Simulation summary

MgNbNiIr (F-43m, no. 216) by r2SCAN meta-GGA -> density of states at the Fermi level with spin-orbit coupling 0.10 per eV per atom, cohesive energy per atom with spin-orbit coupling (SOC) 5.14 eV atom⁻¹
PtTe (Cmcm, no. 63) by r2SCAN meta-GGA -> density of states at the Fermi level with spin-orbit coupling 0.40 per eV per atom
ZrSb (P63/mmc) by r2SCAN+rVV10 -> density of states at the Fermi level with spin-orbit coupling 0.40 per eV per atom
Rh6IrPd (C2/m, no. 12) by r2SCAN meta-GGA -> density of states at the Fermi level with spin-orbit coupling 1.21 per eV per atom
WNi3Rh (P21/m, no. 11) by r2SCAN meta-GGA -> density of states at the Fermi level with spin-orbit coupling 0.80 per eV per atom, cohesive energy per atom with spin-orbit coupling (SOC) 5.38 eV atom⁻¹
Ti4AuPN2 (P-6m2, no. 187) by r2SCAN meta-GGA -> density of states at the Fermi level with spin-orbit coupling 0.29 per eV per atom
Nb5W2Mo5 (C2/m, no. 12) by r2SCAN meta-GGA -> density of states at the Fermi level with spin-orbit coupling 0.51 per eV per atom
Mn2FePt5 (Cmmm, no. 65) by r2SCAN meta-GGA -> density of states at the Fermi level with spin-orbit coupling 0.44 per eV per atom, cohesive energy per atom with spin-orbit coupling (SOC) 5.10 eV atom⁻¹
Ag2HgRhF8 (P2/m, no. 10) by r2SCAN meta-GGA -> density of states at the Fermi level with spin-orbit coupling 0.38 per eV per atom
In5Sn6 (C2/m, no. 12) by r2SCAN meta-GGA -> density of states at the Fermi level with spin-orbit coupling 0.43 per eV per atom
MgBi3 (Imm2) by r2SCAN+rVV10 -> density of states at the Fermi level with spin-orbit coupling 0.55 per eV per atom
Ti3PtGa2 (P4/mmm, no. 123) by r2SCAN meta-GGA -> density of states at the Fermi level with spin-orbit coupling 0.47 per eV per atom
RuIrZnGe (F-43m) by r2SCAN meta-GGA -> density of states at the Fermi level with spin-orbit coupling 0.27 per eV per atom
Ca8RhBi2 (C2/m, no. 12) by r2SCAN meta-GGA -> density of states at the Fermi level with spin-orbit coupling 0.39 per eV per atom
Nb6PdAu (Cmmm, no. 65) by r2SCAN meta-GGA -> density of states at the Fermi level with spin-orbit coupling 0.89 per eV per atom
Hf4AlC2Te (P-6m2, no. 187) by r2SCAN meta-GGA -> density of states at the Fermi level with spin-orbit coupling 0.16 per eV per atom